First-principles data

1. LaAl [Cmcm]: r2SCAN energy of formation -0.47 eV per atom
2. Pt2P3S [P-1]: r2SCAN energy of formation -0.62 eV per atom
3. SnAsBr [P3̄m1, #164]: r²SCAN+rVV10 energy of formation -0.34 eV per atom
4. Ga₃LiSb₂Se₂ [P4̄m2, #115]: r2SCAN energy of formation -0.59 eV per atom
5. Ru₄LaCaSi₄ [P4/mmm, #123]: r2SCAN energy of formation -0.86 eV per atom
6. NaCl-type HgTe: r²SCAN+rVV10 energy of formation -0.07 eV per atom [measured: HgTe (F-43m): formation enthalpy = -7.6 kcal/mol (298 K)]
7. Sn₂SrLi₂Te₄ [R3̄m, #166]: r2SCAN energy of formation -0.92 eV per atom
8. AgLi₆Si₂ [P3̄m1, #164]: r2SCAN energy of formation -0.17 eV per atom